DFT results

Task: estimate the r2SCAN on HSE06 geometries result for the Zn_{Si}-Cr_{i} associate in Si-I (charge +1, spin 3/2, about C3v symmetry, nucleus: Cr with 1 Zn at 2.45 Å and 9 Si at 2.57 to 2.87 Å, part of the defect and with the most spin) (remark: transition-metal guests' couplings missed their lab check; may be spin-contaminated; the orbital term is left out, and may be large; in a test radical the isotropic part was over 25% off the all-electron value).
Answer: isotropic ⁵³Cr hyperfine coupling a 3.18 MHz and axial ⁵³Cr hyperfine coupling b (A∥ = a + 2b) 1.58 MHz